Calculated properties

crystal	symmetry	functional	onset of direct absorption at 1 per μm [eV]	theoretical onset above band gap [eV]	onset of direct absorption at 10 per μm [eV]	direct absorption at 589 nm [per μm]	efficiency of an ideal solar cell 0.5 μm thick by direct absorption [%]
InLaO₄Sr	#29	r2SCAN shifted to the HSE06 gap	4.83	0.52	5.41	0.00	0.0
Na2ZnGeBr6	R3	r2SCAN+rVV10 shifted to the HSE06 gap	4.23	0.10	4.48	0.00	0.0
Li₂S₂O₆·2H₂O	#62	r2SCAN+rVV10 shifted to the HSE06 gap	7.41	0.01	7.42	0.00	0.0
CeCsS₄Sn	#11	r2SCAN+rVV10 shifted to the HSE06 gap	3.38	0.27	5.33	0.00	0.7